DFT results

When Ba2Zn2As2O in P6_3/mmc is calculated with r2SCAN, the formation energy per atom is -1.40 eV/atom.
When Ti5Fe4Co in P4/mmm is calculated with r2SCAN, the formation energy per atom is -0.26 eV/atom.
When Sc2Zr2Rh3 in R-3m is calculated with r2SCAN, the formation energy per atom is -0.81 eV/atom.
When Ba4Zn3Bi8 in P-4m2 is calculated with r²SCAN+rVV10, the formation energy per atom is -0.60 eV/atom.
When La2YScO6 in P21/c is calculated with r2SCAN, the formation energy per atom is -3.78 eV/atom.
We ran r²SCAN+rVV10 on C10H11ClCuN4O in P-1 and found that its formation energy per atom is -0.08 eV/atom.
We ran r2SCAN on LaMnGa3 in I-4m2 and found that its formation energy per atom is -0.58 eV/atom.
When FrCr(SeO4)2 in R-3 is calculated with r²SCAN+U, the formation energy per atom is -1.37 eV/atom.